Computed values

bixbyite diindium trioxide in Ia3̄, (N_O–Hᵢ) defect complex, spin state with total moment 1 μB for defect charge +1 and 0 μB for defect charge 0, metastable form of the defect at charge 0 by HISS (remark: one charge is never the lowest (negative U); such values missed their lab check) → vertical luminescence energy for conduction-band electron capture, initial defect charge +1 0.07 eV, vertical electron photoionization energy of the defect in charge state 0 2.56 eV
4H-carborundum in P6₃mc, (P_Si–V_C) defect complex, C k site and Si k site, total magnetization 0 μB at defect charge +1 and 1 μB at 0, relaxed to a metastable local minimum at charge +1 by HSE06 (remark: such energies were too low in their lab check) → vertical luminescence energy for conduction-band electron capture, initial defect charge +1 0.56 eV, vertical electron photoionization energy of the defect in charge state 0 1.61 eV, vertical photoluminescence energy for hole capture at charge 0 1.53 eV, vertical absorption energy for exciting a valence band electron to the defect at charge +1 2.58 eV
monoclinic indium gallium zinc oxide in P2/m, (Li_Zn–Li_Zn) defect complex, ordered-cation model, N↑ − N↓ equivalent to 1 μB at q = -1 and 0 μB at q = -2 by HISS (remark: the pair isn't bound at some charges; such values missed their lab check) → vertical luminescence energy for conduction-band electron capture, initial defect charge -1 0.44 eV, vertical electron photoionization energy of the defect in charge state -2 3.86 eV, vertical photoluminescence energy for hole capture at charge -2 0.18 eV, vertical absorption energy for exciting a valence band electron to the defect at charge -1 3.61 eV
cubic Y2O3 in Ia-3, Sn on Y's site, on the Y site with 6 O neighbours at a mean 2.28 Å, net spin 1 μB at charge -2 and 0 μB at charge -3 by DD-r2SCAN (remark: one charge is never the lowest (negative U); the host also self-traps holes; such values missed their lab check) → vertical photoluminescence energy for hole capture at charge -3 5.16 eV
gallium monoarsenide, (Se_As–V_As) defect complex, total magnetic moment 0 μB for q = +2 and 1 μB for q = +1 by HISS (remark: one charge is never the lowest (negative U); the pair isn't bound at some charges; such values missed their lab check) → vertical luminescence energy for conduction-band electron capture, initial defect charge +2 0.29 eV, vertical electron photoionization energy of the defect in charge state +1 1.44 eV, vertical photoluminescence energy for hole capture at charge +1 0.28 eV, vertical absorption energy for exciting a valence band electron to the defect at charge +2 1.43 eV
α-Al2O3 in R-3c, interstitial Al, net spin 1 μB at charge +2 and 0 μB at charge +1 by HISS (remark: one charge is never the lowest (negative U); such values missed their lab check) → vertical luminescence energy for conduction-band electron capture, initial defect charge +2 0.46 eV, vertical electron photoionization energy of the defect in charge state +1 4.56 eV, vertical photoluminescence energy for hole capture at charge +1 4.89 eV, vertical absorption energy for exciting a valence band electron to the defect at charge +2 8.99 eV
rhombohedral perovskite lanthanum aluminium oxide, V_La, total magnetic moment 3 μB for q = 0 and 2 μB for q = -1 by DD-r2SCAN (remark: the spin is unsure; such values missed their lab check) → vertical luminescence energy for conduction-band electron capture, initial defect charge 0 3.82 eV, vertical absorption energy for exciting a valence band electron to the defect at charge 0 2.42 eV
beta-Si3N4 in P63/m, P on Si's site next to a vacancy of N, on the N site with 3 Si neighbours at a mean 1.74 Å, net spin 1 μB at charge -1 and 0 μB at charge -2 by DD-r2SCAN (remark: one charge is never the lowest (negative U); such values missed their lab check) → vertical luminescence energy for conduction-band electron capture, initial defect charge -1 0.64 eV, vertical electron photoionization energy of the defect in charge state -2 3.54 eV, vertical photoluminescence energy for hole capture at charge -2 3.41 eV, vertical absorption energy for exciting a valence band electron to the defect at charge -1 6.31 eV
CuAu-I ordered InGaAs2 in P-4m2, Ti on Ga's site, net spin 0 μB at charge +1 and 1 μB at charge 0 by HISS (remark: a lower electronic state was found; one charge would lose its carrier to a band; such values missed their lab check) → vertical luminescence energy for conduction-band electron capture, initial defect charge +1 0.81 eV, vertical absorption energy for exciting a valence band electron to the defect at charge +1 0.13 eV
gallium mononitride, (Fe_Ga–Zn_Ga) defect complex, spin state with total moment 4 μB for defect charge 0 and 5 μB for defect charge -1, metastable form of the defect at charge 0 by HSE06 (remark: such energies were too low in their lab check) → vertical luminescence energy for conduction-band electron capture, initial defect charge 0 2.12 eV, vertical electron photoionization energy of the defect in charge state -1 2.93 eV, vertical photoluminescence energy for hole capture at charge -1 0.28 eV, vertical absorption energy for exciting a valence band electron to the defect at charge 0 1.09 eV
ZnTe in F-43m, Sc on Zn's site, net spin 0 μB at charge +1 and 1 μB at charge 0 by HSE06 (remark: such energies were too low in their lab check) → vertical luminescence energy for conduction-band electron capture, initial defect charge +1 0.38 eV, vertical electron photoionization energy of the defect in charge state 0 0.73 eV, vertical photoluminescence energy for hole capture at charge 0 1.51 eV, vertical absorption energy for exciting a valence band electron to the defect at charge +1 1.86 eV
α-quartz silicon(IV) oxide in P3₂21, (Mg_Si–V_O) defect complex, spin state with total moment 0 μB for defect charge 0 and 1 μB for defect charge -1, metastable form of the defect at charge 0 by DD-r2SCAN (remark: it has rearranged away from the named sites; such values missed their lab check) → vertical luminescence energy for conduction-band electron capture, initial defect charge 0 1.61 eV, vertical electron photoionization energy of the defect in charge state -1 7.34 eV, vertical photoluminescence energy for hole capture at charge -1 3.24 eV, vertical absorption energy for exciting a valence band electron to the defect at charge 0 8.97 eV